r²SCAN gives the (010) facet of Sn3Au2Ba3 (Cmcm) a work function Φ of 3.08 eV.